Task: estimate the GGA-PBEsol result for CoPtRuTa [Pmmm, orthorhombic].
Answer: lattice constant a 3.723 Å, lattice constant b 3.765 Å and lattice constant c 3.920 Å

Task: estimate the r²SCAN result for In7P8Y [Fmmm, orthorhombic] (dopants close together) (remark: doubtful).
Answer: interaction energy of the pair (negative for attraction) -0.081 eV

Task: estimate the DFT-LDA result for a neutral Ag vacancy (site 3 of 7) in AuAg14Bi [Amm2] (32-atom cell, from the pure elements) (remark: doubtful: it includes the strain energy of another functional's geometry).
Answer: defect formation energy 1.28 eV

Q: What does GGA-PBEsol give for Li2CdSb [Fm-3m]?
A: The theoretical band gap is 0.00 eV.